Formula; Symmetry; Case; Functional; Result
AuNa; Cmcm; -; r2SCAN; "N(E) within ~0.2 eV of E_F 0.239 states/eV per atom; average Fermi velocity 11.00 10⁵ m/s"
MoSi2-type AlAu2; I4/mmm; (110) plane strained biaxially by +3%, remaining dimensions unchanged; r2SCAN; "N(E) within ~0.2 eV of E_F 0.226 states/eV per atom; average Fermi velocity 12.33 10⁵ m/s; elastic strain energy 27.30 meV atom⁻¹; average in-plane stress (tensile positive) 7.983 GPa"
CCu3; P6322; -; r2SCAN; N(E) within ~0.2 eV of E_F 0.643 states/eV per atom
NiPd2V; P4/mmm; -; PBEsol+SOC; N(E) within ~0.2 eV of E_F 1.331 states/eV per atom